compound	space group	system	theory	remark	result
Y2Cu4GaAl3	P-4m2, No. 115	silicon replacing gallium (Si_Ga), 1 of 4 replaced	LDA	-	average DOS within approximately ±0.4 eV of the Fermi level 0.476 states/eV per atom
Co13Ni3	Amm2, No. 38	neutral cobalt-on-nickel antisite (Co_Ni) (next to 9 Co and 3 Ni), 32 atoms/cell	r2SCAN	-	average DOS within approximately ±0.4 eV of the Fermi level 0.789 states/eV per atom; spin polarization near EF -67.27 %; total spin moment per cell 51.53 μB; largest local spin magnetic moment μ_spin 1.901 μB
ScMo2Al4	I4/mmm	neutral C interstitial, 28-atom cell	vdW-DF3-opt2	-	average DOS within approximately ±0.4 eV of the Fermi level 0.462 states/eV per atom
AuCu4In	F-43m, No. 216	cadmium replacing indium (Cd_In), 1 of 4 replaced	PBEsol	-	average DOS within approximately ±0.4 eV of the Fermi level 0.340 states/eV per atom
Zr3MoSi2	Pmc21	-	HSE06	-	average DOS within approximately ±0.4 eV of the Fermi level 0.515 states/eV per atom
TiNb4TaC6	P1	-	mBEEF	-	average DOS within approximately ±0.4 eV of the Fermi level 0.327 states/eV per atom
TaWS3Se	P1	-	BEEF-vdW	-	average DOS within approximately ±0.4 eV of the Fermi level 0.455 states/eV per atom
Zr2InC	R-3m, No. 166	neutral boron at an interstitial site (B_i), 52 atoms/cell	PBEsol	-	average DOS within approximately ±0.4 eV of the Fermi level 0.349 states/eV per atom
YAlGe	I4/mmm, No. 139	neutral aluminum-site vacancy (V_Al), 30 atoms/cell	r2SCAN	-	average DOS within approximately ±0.4 eV of the Fermi level 0.341 states/eV per atom
V6WMo	Amm2, No. 38	-	r²SCAN+rVV10	-	average DOS within approximately ±0.4 eV of the Fermi level 1.233 states/eV per atom
trivanadium tetrasulfide	P63/m, No. 176	phosphorus replacing sulfur (P_S) (4-fold site), 1 of 16 replaced	HISS	-	average DOS within approximately ±0.4 eV of the Fermi level 0.181 states/eV per atom
Ni3CuAl2	P4/mmm	neutral Ni vacancy (next to 8 Al and 6 Ni), 24-atom cell	LAK	doubtful: the average over energy may be far from the value at the Fermi level itself, and can even change the other way	average DOS within approximately ±0.4 eV of the Fermi level 0.446 states/eV per atom